First-principles data

hafnium oxide (HfO$_2$) [Pca2$_1$], nearest-neighbor v$_{\mathrm{Hf}}$–v$_{\mathrm{O}}$ pair, charge -1, spin 1/2, on the O site with 3 Hf at a mean 2.10 Å, about C1 symmetry, nucleus: Hf with 7 O at 2.08 to 2.23 Å, 2.08 Å from the atom with the most spin
functional: hybrid DFT (HSE06)
remark: this charge is never the stable one; the electron may be partly the host's own; the isotropic part lacks core polarization
hafnium-177 hyperfine interaction tensor eigenvalue closest to zero: -15.7 MHz
principal component of A(¹⁷⁷Hf) with the second-largest magnitude: -16.9 MHz
principal component of A(¹⁷⁷Hf) with the largest absolute value: -19.0 MHz

HfZrO4 [Pc], C on O's site, polar orthorhombic phase, Hf and Zr in alternate (001) planes, charge +1, spin 1/2, on the O site with 2 Hf and 2 Zr at a mean 2.19 Å, about C1 symmetry, nucleus: Hf with 6 O at 2.02 to 2.36 Å and 1 C at 2.53 Å, 2.53 Å from the atom with the most spin
functional: hybrid DFT (HSE06)
remark: this charge is never the stable one; the isotropic part lacks core polarization
hafnium-177 hyperfine interaction tensor eigenvalue closest to zero: 21.5 MHz
principal component of A(¹⁷⁷Hf) with the second-largest magnitude: 22.4 MHz
principal component of A(¹⁷⁷Hf) with the largest absolute value: 42.6 MHz

hafnium silicate (HfSiO$_4$) [I4$_1$/amd], P$_{\mathrm{Si}}$ center, charge -2, spin 1/2, about C1 symmetry, nucleus: Hf with 8 O at 2.03 to 2.29 Å, 3.47 Å from the atom with the most spin
functional: hybrid DFT (HSE06)
remark: this charge is never the stable one; the isotropic part lacks core polarization
hafnium-177 hyperfine interaction tensor eigenvalue closest to zero: -4.30 MHz
principal component of A(¹⁷⁷Hf) with the second-largest magnitude: -4.57 MHz
principal component of A(¹⁷⁷Hf) with the largest absolute value: -5.07 MHz